First-principles data

- TaN/a-HfO$_{2}$/TaN metal–insulator–metal (MIM) stack with (001) electrode faces, interface 1: r2SCAN (remark: one small model of the interface) N–Hf bond density at the electrode/oxide interface 5.6 per nm², mean electrode-to-oxide N-Hf bond length 2.27 angstrom, Ta–O bond density at the electrode/oxide interface 9.6 per nm², mean electrode-to-oxide Ta-O bond length 2.13 angstrom
- stack of monoclinic HfO2(010) between TiN(001) electrodes, interface 1: r2SCAN (remark: one small model of the interface) N–Hf bond density at the electrode/oxide interface 6.6 per nm², mean electrode-to-oxide N-Hf bond length 2.35 angstrom, Ti–O bond density at the electrode/oxide interface 11.2 per nm², mean electrode-to-oxide Ti-O bond length 2.16 angstrom